DFT results

According to TASK, Zn4SeTe3 (space group P4/mmm) has a mean density of states in a window of roughly ±0.2 eV centred on EF of 0.276 states/eV per atom.
According to HSE, InZn (space group Fd-3m, No. 227) has a mean density of states in a window of roughly ±0.2 eV centred on EF of 0.312 states/eV per atom.
At the r²SCAN level, Ru3Zn (space group P-6m2, No. 187) (-1% isotropic strain within the (10-10) plane) shows a mean density of states in a window of roughly ±0.2 eV centred on EF of 0.564 states/eV per atom, an avg. Fermi velocity vF of 5.185 10⁵ m/s, an energy difference ΔE with respect to the unstrained lattice of 4.476 meV/atom and a ⟨σ∥⟩ (tension positive) of -5.508 GPa.
At the GGA-PBEsol level, HfZr2N (space group Immm, No. 71) shows a mean density of states in a window of roughly ±0.2 eV centred on EF of 0.569 states/eV per atom, an avg. Fermi velocity vF of 3.762 10⁵ m/s, a GH of 54.65 GPa, an E_Hill of 145.8 GPa, a ν_VRH of 0.334 and an aggregate compressional wave velocity VP of 4.978 km s⁻¹.